Computed values

crystal	space group	system	functional	remark	result
SbTeBr	P3m1	atomically thin sheet, 1L	HSE06+BSE	-	ground-state direct-exciton binding energy 0.547 eV; E_X (lowest bright state) 1.921 eV
AgZnGaTe₃	Cm	-	PBEsol+D3(BJ)	doubtful: the gap is so narrow that the bands may be crossed or inverted	computed smallest valence-to-conduction band gap at the same k-point 0.023 eV
Ba₃SrSn₂O₈	Amm2	-	hybrid DFT (HSE06)	-	formation energy per atom -2.45 eV/atom
(100)-oriented SrCu₂AsSb surface	P4/nmm	8.8-Å-thick slab	OFR2	-	vacuum work function 4.03 eV
(112̄0)-oriented GeSi₈C surface	R3m	5.6-Å-thick slab	DFT (PBEsol)	-	near-Fermi-level density of states (DOS, window half-width ≈ 0.2 eV) 0.283 states/eV per atom
CdZn₅S₆	R3	neutral sulfur self-interstitial (Sᵢ), supercell of 24 atoms	hybrid DFT (HSE06)	-	computed widest gap in the density of states around E_F 2.997 eV; computed E_gap (HOMO-LUMO) 2.997 eV
(101̄0)-oriented MgLaPd₂Ge₂ surface	P3̄m1	7.5-Å-thick slab	DFT (r2SCAN)	-	avg. NN distance r_NN 2.607 Å; film thickness t from the outermost nuclear positions 6.057 Å; shortest interatomic distance d_min 2.391 Å
(110)-oriented Cu₂SiS₃ surface	Cmc2₁	10.9-Å-thick slab	EV93	-	ionization potential (IP) 4.85 eV
CuBSSe	Cc	(010) surface, 7.2 Å film	DFT (r2SCAN)	-	conduction band minimum below the vacuum level 3.91 eV
WGeSi	P4mm	-	DFT (r2SCAN)	-	near-Fermi-level density of states (DOS, window half-width ≈ 0.4 eV) 0.160 states/eV per atom
(010)-oriented Sr₅Ca₂ surface	C2/m	8.7-Å-thick slab	hybrid DFT (HSE06)	-	vacuum work function 2.61 eV
BaMn2As2O	P4/mmm	neutral As-on-Mn antisite, 24-atom cell	DFT (r2SCAN)	-	near-Fermi-level density of states (DOS, window half-width ≈ 0.4 eV) 0.368 states/eV per atom; spin polarization P close to the Fermi level 10.14 %; total spin magnetic moment of the cell 5.024 μ_B; largest on-site spin moment 3.900 μ_B
Ge₇Si₅C₂	R3m	germanium-site phosphorus (P_Ge) (site 7 of 7), 4.76% P-doped	DFT (r2SCAN)	-	lattice constant a 3.739 Å; lattice constant c 64.35 Å; avg. dopant–NN distance 1.855 Å; ΔV/V (per-atom volumes) -0.537 %
Zr₅In₂Sn	I4/mcm	-	r²SCAN+rVV10	-	near-Fermi-level density of states (DOS, window half-width ≈ 0.4 eV) 1.055 states/eV per atom
CaFeO3	Pnma	(100) surface, 5.3 Å film	r²SCAN+SOC	-	largest on-site spin moment 3.197 μ_B; magnitude of the largest atomic orbital magnetic moment 0.011 μ_B
SrAg₂SeTe	P3m1	-	DFT (PBEsol)	-	computed bandgap energy 0.27 eV
Ca2Pd3Ag	R-3m	-	optPBE-vdW	-	elastic stiffness constant C33 147.7 GPa; elastic stiffness constant C44 28.64 GPa; Poisson's ratio (Voigt–Reuss–Hill average) 0.322
(001)-oriented TaPt₈ surface	I4/mmm	3.9-Å-thick slab	DFT (PBEsol)	-	vacuum work function 5.64 eV
Mo₂PtC	P3̄m1	-	DFT (r2SCAN)	-	near-Fermi-level density of states (DOS, window half-width ≈ 0.4 eV) 0.672 states/eV per atom
MnRhNiAl	F-43m	-	PET-OMat-S (machine-learned potential)	without LO-TO splitting	top zone-centre optical mode 296 cm^-1
PbO2	Pnma	(100) surface, 12.2 Å film	DFT (r2SCAN)	-	E_surf 0.64 J/m2
Sc9Ni3PtAu5	Cm	far pair	optB88-vdW	doubtful: it includes the strain energy of another functional's geometry	pairwise interaction energy ΔE_int (positive = repulsive) -0.123 eV
CsAgF₃	Cmmm	-	DFT (r2SCAN)	-	lattice constant a 8.933 Å; b 8.933 Å; lattice constant c 4.378 Å
Ti3Ge2	P4/mbm	(100) surface, 6.7 Å film	MS0	-	near-Fermi-level density of states (DOS, window half-width ≈ 0.2 eV) 1.200 states/eV per atom